DFT results

When AgBiF4 in I41/amd (+2.4% biaxial strain in the (001) plane) is calculated with HSE, the volume per atom is 15.9 Å³ per atom.
When PbGe9 in Cm is calculated with MACE-MPA-0 (machine-learned potential), the minimum optical phonon frequency ω_min at the Γ point (imaginary modes negative) is 49.07 1/cm.